First-principles data

We ran HSE06 at r²SCAN's lattice on Si on C's site next to Ti on Si's site in 4H-SiC [P63mc] (4H polytype, charge +3, Cs symmetry, local vibrational mode: the 2nd highest of 6, mostly of atoms other than the defect's Si, in a phonon gap) (remark: its lab check passed, but had no case like this; the ground state's spin is unsure) and found that its mode frequency (harmonic) is 717 1/cm.

We ran HSE06+D3(BJ) on a tungsten vacancy close to the a-HfO2/ML-WS2 interface (3.1 Å into the monolayer WS2 from interface 2, at a site bonded to 6 S) (remark: one site in one model) and found that its net magnetic moment (spin only) in charge state -4 is 0.00 μB and its shortest S-S distance across the vacancy in charge state -4 is 3.01 Å.

We ran DFT-r2SCAN on O at an interstitial site in amorphous In-Ga-Zn oxide (In:Ga:Zn = 3:2:1 at. ratio) (at a site where it rests at charge 0 as a peroxide ion, with O bonded to In at 2.11 Å, In at 2.34 Å, In at 2.56 Å, and O bonded to In at 2.17 Å, In at 2.26 Å, In at 2.31 Å) (remark: a learned potential made the glass; not checked against measurements, and a related check on crystals missed; a single hole may be bound too weakly; one site in one model; a lower form exists; includes a lasting rearrangement of the glass) and found that its charge-state transition level (−1/−2) under the CBM is 0.84 eV and its charge-state transition level (−1/−2) referenced to the VBM is 0.61 eV.

When the reaction Rh(cod)(Cp)* → Rh(Cp)* + cod* on Rh(211) precovered with 7.9 O per nm² (1.78 nm² cell, cod: 1,5-cyclooctadiene) is calculated with optB88-vdW//rev-vdW-DF2 (remark: the same calculation in rev-vdW-DF2 missed its lab check on clean surfaces' barriers; DFT didn't follow the whole path), the TS energy vs. gas-phase reactant is -0.42 eV.

When the aqueous cleavage of the Si-O bond of Si(OH)F2-OSiH3 (a cluster model of SiO2) by HF (no further explicit waters, etchant at 1 mol/L, associative path) is calculated with LC-ωPBE-D3(BJ)/SMD//B3LYP-D4 (remark: this method missed its lab check), the relative Gibbs energy of the pre-reactive complex (25 °C, separated reactants as zero) is 9.8 kJ mol⁻¹, the ΔG_TS1 referenced to the separate reactants (Si–F bond making and H transfer, T = 25 °C) is 96.1 kJ mol⁻¹, the G(first intermediate, adduct) − G(separated reactants) at 25 °C is 6.2 kJ mol⁻¹, the Gibbs energy ΔG of transition state 2 (transfer of hydrogen) relative to the infinitely separated reactants at 25 °C is 91.7 kJ mol⁻¹, the free energy of intermediate 2 (an adduct) with respect to the isolated reactants at 25 °C is 21.3 kJ mol⁻¹ and the free energy of the product complex with respect to the isolated reactants at 25 °C is 4.6 kJ mol⁻¹.

When the 10 non-hydroxyl O atoms (those within 4 Å of the defect) at interstitial H (charge -1; as a hydroxyl; nearest metals Zn at 2.5 Å, Zn at 2.5 Å, In at 2.7 Å, Ga at 2.7 Å and Zn at 3.2 Å) in amorphous In-Ga-Zn-O (In:Ga:Zn = 2:1:3) is calculated with DFT-r2SCAN (remark: not checked against measurements; a learned potential made the glass; it may ionize in a larger cell; metals trap two of the electrons, and in HSE06 such forms are almost never as stable as charge +1; without the cell's charged background, about 0.2 eV higher per unit of positive charge), the mean initial-state chemical shift in O 1s binding energy with respect to the same sites in the defect-free host is -0.16 eV.

We ran TASK on an In vacancy near the interface of pseudomorphic In0.5Ga0.5As on InP(001) (5.1 Å into the In0.5Ga0.5As from interface 1, at a site bonded to 4 As) (remark: one site in one model; a metastable level in HSE06; the same calculation in HSE06 missed its lab check) and found that its energy of the -1/-2 transition level relative to the valence-band edge of In0.5Ga0.5As is 0.30 eV.

When the Pd interstitial (Pd_i) in diamond cubic Si [Fd-3m] (neutral, 1e20 defects/cm³) is calculated with PBEsol (partly with r²SCAN force constants) + T-matrix and Boltzmann transport (remark: the same calculation in r2SCAN missed its lab check; rough, as an atom is too loosely held to be harmonic), the lattice thermal conductivity (T = 300 K, boundary mean free path Λb = 20 nm) is 11.9 W/(m K), the lattice thermal conductivity (T = 300 K, boundary mean free path Λb = 100 nm) is 22.6 W/(m K) and the lattice thermal conductivity (T = 300 K, boundary mean free path Λb = 1000 nm) is 34.0 W/(m K).